LiCuSi<sub>2</sub>B<sub>12</sub> [C2/m], (100) slab
functional: r2SCAN meta-GGA
remark: may be polar
surface energy: 1.93 J/m2

LuNiIn<sub>2</sub> [Cmcm], (112) slab, no spin
functional: r2SCAN meta-GGA
surface energy: 1.16 J/m2

LaCu<sub>3</sub>S<sub>3</sub> [Pnma], (011) slab
functional: r²SCAN+rVV10
surface energy: 0.73 J/m2

Ni4GeAs [Pnma], (012) surface, no spin
functional: r2SCAN meta-GGA
surface energy: 1.26 J/m2

Bi<sub>2</sub>Ge<sub>2</sub>S<sub>7</sub> [P1], (001) slab
functional: r²SCAN+rVV10
surface energy: 0.12 J/m2

Ba<sub>2</sub>GaNbO<sub>6</sub> [Fm-3m], (110) slab
functional: r2SCAN meta-GGA
surface energy: 1.13 J/m2

RhPt<sub>3</sub>Sb<sub>4</sub> [P-3m1], (10-13) slab
functional: r2SCAN meta-GGA
surface energy: 0.76 J/m2

Ta<sub>3</sub>WSi<sub>2</sub> [Fmm2], (111) slab
functional: r2SCAN meta-GGA
surface energy: 2.63 J/m2

Ce<sub>2</sub>MgZr<sub>5</sub>N<sub>10</sub> [Cm], (001) slab
functional: r2SCAN meta-GGA
remark: may be polar
surface energy: 1.41 J/m2

2H-WSeS [P6<sub>3</sub>mc], (10-13) slab
functional: r²SCAN+rVV10
remark: may be polar
surface energy: 1.28 J/m2

LiMgZrAl [F-43m], (331) slab
functional: r2SCAN meta-GGA
surface energy: 1.22 J/m2

La<sub>27</sub>As<sub>26</sub>I [Pm-3m], (110) slab
functional: r²SCAN+rVV10
remark: perhaps lowered by a distortion
surface energy: 0.86 J/m2

Nb<sub>4</sub>PdPt<sub>8</sub>Au<sub>2</sub> [Cm], (001) slab
functional: r2SCAN meta-GGA
surface energy: 1.06 J/m2

Fe<sub>8</sub>Ga [R-3], (2-1-13) slab
functional: r2SCAN meta-GGA
surface energy: 2.34 J/m2

Rb3VSe4 [Pnma], (210) surface
functional: r²SCAN+rVV10
surface energy: 0.32 J/m2

Li<sub>4</sub>ZnGa<sub>2</sub>SnO<sub>8</sub> [P4<sub>3</sub>2<sub>1</sub>2], (001) slab
functional: r²SCAN+rVV10
surface energy: 1.10 J/m2

Sc<sub>4</sub>Mg<sub>3</sub>Si<sub>2</sub> [P2/m], (001) slab
functional: r2SCAN meta-GGA
surface energy: 1.05 J/m2

ZnWN<sub>2</sub> [P6<sub>3</sub>mc], (10-13) slab
functional: r2SCAN meta-GGA
remark: may be polar
surface energy: 2.20 J/m2

IrF3 [Im-3], (301) surface
functional: r²SCAN+rVV10
remark: may be polar
surface energy: 0.93 J/m2

Li<sub>2</sub>SrRuSi [P4/nmm], (001) slab, another cut
functional: r2SCAN meta-GGA
surface energy: 0.45 J/m2

Lu<sub>2</sub>Mg<sub>3</sub>Pb<sub>3</sub> [P6<sub>3</sub>/mcm], (11-22) slab
functional: r2SCAN meta-GGA
remark: perhaps lowered by a distortion
surface energy: 0.71 J/m2

CoScO<sub>3</sub> [Pnma], (021) slab, no spin
functional: r2SCAN meta-GGA
surface energy: 2.07 J/m2

InN [Pnnm], (010) surface
functional: r2SCAN meta-GGA
surface energy: 1.16 J/m2

RuOsTe<sub>4</sub> [P2<sub>1</sub>/c], (001) slab
functional: r²SCAN+rVV10
surface energy: 1.23 J/m2

cubic Laves phase ScAl<sub>2</sub>, (111) slab
functional: r2SCAN meta-GGA
surface energy: 1.43 J/m2

CaNi<sub>4</sub>O<sub>8</sub> [R-3m], (01-18) slab
functional: r²SCAN+U
remark: may be polar
surface energy: 0.94 J/m2

ScAg3In2 [P-62m], (11-21) surface
functional: r2SCAN meta-GGA
surface energy: 0.67 J/m2

tetragonal CsAuI3 perovskite [I4/mmm], (310) surface
functional: r²SCAN+rVV10
surface energy: 0.27 J/m2

Zr<sub>6</sub>In<sub>2</sub>N [Fm-3m], (311) slab
functional: r2SCAN meta-GGA
surface energy: 1.75 J/m2

ZnIn<sub>2</sub>SnN<sub>4</sub> [I-4], (110) slab
functional: r²SCAN+rVV10
surface energy: 1.88 J/m2

Ac3BC2N [Cmcm], (001) surface
functional: r2SCAN meta-GGA
surface energy: 0.76 J/m2

Ca2MgN2 [Cmc21], (130) surface
functional: r2SCAN meta-GGA
surface energy: 1.08 J/m2